{"formula": "α-Al2O3", "case": "interstitial O, net charge -2 e", "xc": "r2SCAN meta-GGA", "mean Bader charge on 2 Al atoms at 3.0 Å from the defect centre [e]": 2.51, "mean Bader charge on 2 O atoms at 3.1 Å from the defect centre [e]": -1.67, "Al Bader charge (one atom, 4.8 Å from the defect center) [e]": 2.50, "mean Bader charge on 2 O atoms at 5.1 Å from the defect centre [e]": -1.66}